Ca2NbWN5 in Cmc21, at a temperature of 300 K by r2SCAN => cubic anharmonic force as a percentage of the harmonic force at classical thermal displacements 15, percentage contribution of four-phonon processes to the scattering of heat-carrying phonons 4, off-diagonal contribution to lattice thermal conductivity in percent 8
Sn4GeTe4Se in R3m by HSE06 + SOC => n$_{i}$(300 K) 2.1e+17 cm^-3, n$_{i}$(600 K) 3.2e+18 cm^-3, n$_{i}$(900 K) 1.2e+19 cm^-3
sodium barium niobium oxide NaBa$_{3}$NbO$_{6}$ in R$\bar{3}$c by r2SCAN => mean on-site force constant Φ$_{ii}$ of Na 62 N/m, mean on-site force constant Φ$_{ii}$ of Ba 109 N/m, mean on-site force constant Φ$_{ii}$ of Nb 413 N/m, mean on-site force constant Φ$_{ii}$ of O 133 N/m
Ti3O in P312, at 600 K by r2SCAN => phonon frequency below which 50% of the heat is carried 110 cm-1, phonon frequency below which 90% of the heat is carried 209 cm-1